First-principles data

rev-vdW-DF2 predicts that the band of the Si-O stretch of O bonded to Hf and Si (mixed with the Hf-O stretch of O bonded to Hf and Si; one mode per cell) at the reacting site before the step O-HfCl3* + H2S → O-HfCl2(SH)* + HCl (earlier: HfCl4 binds at O-H and loses Cl as HCl) on hydroxylated α-cristobalite SiO₂(101) (single silanols, 4.9 OH/nm²) (in-plane cell area of 1.6 nm²) (remark: not checked against measurements) has an IR intensity per cell with the field normal to the surface of 330 km/mol. PBEsol gives the band of the antisymmetric Mo-O stretch of O bonded to Mo (one mode per cell) at the reacting site after the step Si-H* + MoO2Cl2 → Si-MoO2Cl* + HCl on Si(111), with one H on each top Si atom (1.2 nm² cell) (remark: not checked against measurements; the product may have lower forms) an IR intensity per cell with the field normal to the surface of 0.0 km/mol. PBEsol predicts that the band of the Al-O stretch of O bonded to two Al and Hf (mixed with the skeletal bend at Al bonded to six O; one mode per cell) at the reacting site after the step HfCl4 → HfCl3* + Cl* on bare α-Al2O3(0001) (1.4 nm² cell) (remark: not checked against measurements; the product may have lower forms; less sure, as it couples to atoms that were held; rough, from few k-points) has an IR band intensity per simulation cell (sum over both field directions parallel to the surface) of 690 km/mol. rev-vdW-DF2 gives the band of the bend of OH bonded to two Hf (the 3rd highest in wavenumber of 3 such; one mode per cell) at the reacting site after the step OH* + EtSH → SEt* + H2O on hydroxylated monoclinic HfO₂(1̄11) with terminal and bridging OH densities of 2.3 and 2.3 nm⁻² respectively (in-plane cell area of 1.3 nm²) (remark: not checked against measurements; the product may have lower forms) an IR intensity per cell with the field normal to the surface of 3.8 km/mol. r2SCAN+rVV10 predicts that the band of the Si-N stretch of NH2 bonded to Si (mixed with the motion of the slab's own bonds; 4 modes per cell) at the reacting site before the step N-H* + MoF6 → N-MoF5* + HF on NH₂/NH-terminated β-Si₃N₄(0001) (6.0 NH₂ nm⁻², 6.0 NH nm⁻²) (in-plane cell area of 1.5 nm²) (remark: not checked against measurements) has an IR intensity per cell with the field normal to the surface of 67 km/mol. HSE06-D3(BJ) gives the band of the bend of NH bonded to Al and Hf (the lower in wavenumber of 2 such; one mode per cell) at the reacting site after the step N-H* + HfCl4 → N-HfCl3* + HCl on AlN(101̄0) passivated with one NH₂ group on every outermost Al and one H atom on every outermost N (in-plane cell area of 0.9 nm²) (remark: not checked against measurements; the product may have lower forms) an IR intensity per cell with the field normal to the surface of 6.2 km/mol. PBEsol predicts that the band of the antisymmetric C-H stretch of CH3 bonded to N (the highest in wavenumber of 3 such; one mode per cell) at the reacting site after the step O-H* + Hf(NEtMe)4 → O-Hf(NEtMe)3* + HNEtMe on dimerized Ge(100)-(2×1) slab with one Ge–OH and one Ge–H bond per dimer (all Ge–OH on the same side of the row) (in-plane cell area of 1.3 nm²) (remark: not checked against measurements; the product may have lower forms) has an IR intensity per cell with the field normal to the surface of 0.6 km/mol. r2SCAN+rVV10 gives the band of the bend of PH bonded to Ga, In and P (the higher in wavenumber of 2 such; one mode per cell) at the reacting site before the step PH3(g) + H* → PH2* + H2(g) (at a surface P atom; with one H on each dimer) on H-covered In0.5Ga0.5P(001)-2×2 (1.3 nm² cell) (remark: not checked against measurements) an IR intensity per cell with the field normal to the surface of 0.0 km/mol.